Simulation summary

## tetragonal Pb2SSe in P4/mmm, (110) facet, 11.9 Å thick
LDA results
mean distance to the nearest neighbour: 2.763 Å
distance between the film's outermost nuclei: 8.832 Å
shortest distance between two atoms: 2.690 Å

## C40 tantalum disilicide in P6222, (0001) facet, 13.1 Å thick
vdW-DF-cx results
density of states within about 0.2 eV of the Fermi level: 0.640 states/eV per atom